Computed values

DFT-r2SCAN predicts that FrGaSSe (110) (No. 2) (10.6 Å film) has a calculated Eg^dir of 2.990 eV.

DFT-HSE06 predicts that Li4SeO5 (C2/c) has a calculated Eg^dir of 5.039 eV.

HSE06+D3 predicts that ScSbSe2Te (No. 8) has a calculated Eg^dir of 1.114 eV.

DFT-HSE06 predicts that Ba2Nb2O7 (No. 12) has a calculated Eg^dir of 5.865 eV.

DFT-HSE06 predicts that the (100) surface of Ag2Al2SSe3 (C2) (16.3 Å film) has a calculated Eg^dir of 2.536 eV.

HISS predicts that LaTeO4F (No. 12) has a calculated Eg^dir of 6.173 eV.

HISS predicts that Na2ThAs2 (10-11) (No. 164) (10.3 Å film) has a calculated Eg^dir of 0.641 eV.

DFT-PBEsol gives CsAu2P (010) (No. 63) (21.6 Å film) a calculated Eg^dir of 1.000 eV.

HISS predicts that the (110) surface of Mg2SeTe (I-42d) (4.4 Å film) has a calculated Eg^dir of 4.232 eV.

DFT (LDA) gives the (11-20) surface of TlCdAsBr6 (P312) (6.9 Å film) a calculated Eg^dir of 2.793 eV.

TM predicts that CaPtH4 (No. 71) has a calculated Eg^dir of 1.657 eV.

DFT-HSE06 gives RaCa2As2 (No. 164) a calculated Eg^dir of 2.207 eV.

HSE06+D3 gives WMoS3Se (No. 26) a calculated Eg^dir of 2.074 eV.

BEEF-vdW gives Rb2PoCl6 (101) (No. 87) (6.0 Å film) a calculated Eg^dir of 3.831 eV.

DFT-HSE06 gives YHOSe (100) (No. 11) (5.1 Å film) a calculated Eg^dir of 3.719 eV.

HISS+SOC gives Sr2ZnPBi (010) (No. 11) (8.9 Å film) a calculated Eg^dir of 1.245 eV.